Simulation summary

Cd$_{8}$S$_{7}$Se in P3m1, No. 156, $\mathrm{Se_{S}}^{0}$ (site 1 of 7), supercell size: 48 atoms, reference: pure elements by HSE06 (remark: doubtful: it includes the strain energy of another functional's geometry) -> formation enthalpy 0.03 eV
NbPt$_{7}$ in C2/m, No. 12, $\mathrm{Nb_{Pt}}^{0}$ (next to 2 Nb and 10 Pt), Pt-rich case, periodic cell with 32 atoms by PBEsol -> formation enthalpy 1.85 eV
Bi$_{3}$NbO$_{7}$ in C222$_{1}$, No. 20, $\mathrm{v_{O}}^{0}$ (site 3 of 5), supercell size: 44 atoms, reference: pure elements by HSE06 (remark: doubtful: it includes the strain energy of another functional's geometry) -> formation enthalpy 3.06 eV
Pt7Cu4 in P-1, neutral Cu-on-Pt antisite (site 2 of 4), 33-atom cell, Cu-rich by PBEsol -> formation enthalpy -0.29 eV
TiAgCuAl$_{9}$ in P4mm, No. 99, $\mathrm{Ag_{Al}}^{0}$ (next to 8 Al and 4 Ti), supercell size: 24 atoms, reference: pure elements by mBEEF (remark: doubtful: it includes the strain energy of another functional's geometry) -> formation enthalpy 0.41 eV
Cd3ZnS2Te2 in Pm, neutral Zn vacancy, 32-atom cell, from the pure elements by r2SCAN -> formation enthalpy 3.11 eV
Cd$_{3}$Hg$_{3}$S$_{2}$Te$_{4}$ in Pm, No. 6, $\mathrm{Cu_{i}}^{0}$, supercell size: 24 atoms, reference: pure elements by PET-MAD-S 1.6 (machine-learned potential) -> formation enthalpy 0.68 eV
NaSrRu$_{2}$O$_{6}$ in Pmc2$_{1}$, No. 26, $\mathrm{v_{Na}}^{0}$, supercell size: 40 atoms, reference: pure elements by PBEsol (remark: doubtful) -> formation enthalpy 2.84 eV
Ti$_{6}$IrGe$_{2}$ in P$\bar{6}$2m, No. 189, $\mathrm{v_{Ge}}^{0}$, supercell size: 27 atoms, reference: pure elements by PET-OMAD-S (machine-learned potential) -> formation enthalpy 3.53 eV
MgZnTe$_{2}$ in Pnma, No. 62, $\mathrm{v_{Te}}^{0}$ (next to 1 Mg and 3 Zn), supercell size: 32 atoms, reference: pure elements by PBEsol -> formation enthalpy 2.71 eV
Hf$_{2}$Ti$_{2}$CN$_{3}$ in R3m, No. 160, $\mathrm{Hf_{Ti}}^{0}$ (next to 6 N), supercell size: 32 atoms, reference: pure elements by PET-OMat-S (machine-learned potential) -> formation enthalpy -0.17 eV
Ba$_{8}$Mg in I4/mmm, No. 139, $\mathrm{v_{Ba}}^{0}$ (next to 12 Ba and 2 Mg), Mg-rich case, periodic cell with 27 atoms by r2SCAN -> formation enthalpy 1.13 eV